Calculated properties

r2SCAN+rVV10 run on cubic TiRu(110)/tetragonal AlInAs2(100) [zincblende (110)] finished: smallest cross-interface atomic separation = 2.44 Å, interface dipole = 0.472 eV
r2SCAN+rVV10 run on trigonal Co2AlSi2(0001)/hexagonal Zn(0001) finished: work of separation per unit area = 1.52 J/m^2, smallest cross-interface atomic separation = 2.46 Å, contact potential difference = 0.898 eV
r2SCAN+rVV10 run on Fm-3m CeO2(111) on R-3m Bi2Te3(0001) finished: work of separation per unit area = 0.301 J/m^2, smallest cross-interface atomic separation = 3.09 Å, interface dipole = -0.00557 eV
r2SCAN+rVV10 with HSE06 band edges run on WSi2N4/BiBrTe vdW heterojunction finished: conduction band lineup (WSi2N4 measured from BiBrTe) = 1.51 eV
r2SCAN+rVV10 run on orthorhombic Ag2BaSnSe4(100)/cubic ZnS(110) finished: work of separation per unit area = 0.359 J/m^2, smallest cross-interface atomic separation = 2.42 Å, interface dipole = -0.0691 eV
r2SCAN, for its lowest face run on BaNi2Si2 (Cmcm) finished: surface energy γ = 0.85 J/m^2
r2SCAN+rVV10 run on W(110) coating on BaO(001) (remark: this method failed a lab check: a work of adhesion's change between two substrates) finished: interface separation energy = 1.40 J/m^2, work of adhesion (limited to the metal's work of cohesion) = 1.40 J/m^2, contact angle = 130 degrees
r2SCAN+rVV10 with HSE06 band edges run on P-3m1 MgCl2(0001) on I4/mmm La2O2Te(101) finished: valence band lineup (MgCl2 measured from La2O2Te) = -5.97 eV, conduction band lineup (MgCl2 measured from La2O2Te) = -1.58 eV
r2SCAN+rVV10 run on Pm-3m Ca3PN(100) on I4/mmm Na2HgO2(001), fit 2 finished: work of separation per unit area = 0.590 J/m^2, smallest cross-interface atomic separation = 2.27 Å, interface dipole = 0.966 eV
r2SCAN+rVV10 run on MgAl2Se4/ZrSe3 vdW heterojunction finished: interlayer binding energy = 13.6 meV/Å², van der Waals gap = 3.54 Å, interface dipole = -0.0232 eV
r2SCAN+rVV10 with HSE06 band edges run on HfTe2/monolayer HfS2 (remark: this method failed a lab check: a barrier's change between two contacts, against spectra) finished: Schottky barrier Φn = 0.269 eV, Schottky barrier Φp = 1.78 eV
r2SCAN+rVV10 run on cubic CoSi(100)/trigonal CaCd2P2(0001) (remark: this method failed a lab check: work of separation) finished: work of separation per unit area = 1.39 J/m^2
r2SCAN+rVV10 run on orthorhombic SiS2(010)/monoclinic As2Te3(001) finished: work of separation per unit area = 0.211 J/m^2, smallest cross-interface atomic separation = 3.46 Å, interface dipole = -0.118 eV
r2SCAN+rVV10 run on tetragonal Ca2ZnN2(001)/cubic Y2Ti2O7(100) finished: work of separation per unit area = 1.17 J/m^2, smallest cross-interface atomic separation = 1.98 Å, interface dipole = -2.45 eV
r2SCAN+rVV10 run on hexagonal BaAg5(11-21)/cubic Cu(110), lattice match 4 finished: work of separation per unit area = 2.10 J/m^2, smallest cross-interface atomic separation = 2.46 Å, contact potential difference = -1.22 eV
r2SCAN+rVV10 run on cubic YZn(100)/tetragonal CaGeN2(100), lattice match 2 (remark: this method failed a lab check: work of separation) finished: work of separation per unit area = 3.58 J/m^2
r2SCAN+rVV10 with HSE06 band edges run on I4/mmm Ba2ZnN2(001) on Pnma BaCl2(100) finished: valence band lineup (Ba2ZnN2 measured from BaCl2) = 5.49 eV, conduction band lineup (Ba2ZnN2 measured from BaCl2) = 0.421 eV
r2SCAN+rVV10 with HSE06 band edges run on rhombohedral GeTe(11-20)/rhombohedral GeSb2Te4(0001) heterostructure finished: valence band lineup (GeTe measured from GeSb2Te4) = -0.0771 eV, conduction band lineup (GeTe measured from GeSb2Te4) = 0.401 eV
r2SCAN+rVV10 run on hexagonal Zr(10-10)/tetragonal Ba4As2O(001) finished: smallest cross-interface atomic separation = 2.75 Å, interface dipole = 1.57 eV
r2SCAN+rVV10 with HSE06 band edges run on P63/mmc Ti2AlN(10-10) on Fm-3m KCl(100) (remark: this method failed a lab check: a barrier's change between two metals on one substrate) finished: Schottky barrier Φn = 1.23 eV, Schottky barrier Φp = 5.36 eV
r2SCAN+rVV10 run on trigonal HfSe2(0001)/monoclinic BiVO4(110) finished: work of separation per unit area = 0.274 J/m^2, smallest cross-interface atomic separation = 2.97 Å, interface dipole = -0.110 eV
r2SCAN+rVV10 run on hexagonal NiSb(10-11)/tetragonal CdSnP2(100) finished: smallest cross-interface atomic separation = 2.14 Å, interface dipole = -0.302 eV
r2SCAN+rVV10 run on cubic ScS(100)/rhombohedral Sb2Te3(0001) finished: smallest cross-interface atomic separation = 3.04 Å, interface dipole = -1.32 eV
r2SCAN+rVV10 with HSE06 band edges run on hexagonal MoN(11-20)/rhombohedral MoS2(0001) (remark: this method failed a lab check: a barrier's change between two metals on one substrate) finished: Schottky barrier Φn = 0.414 eV, Schottky barrier Φp = 0.996 eV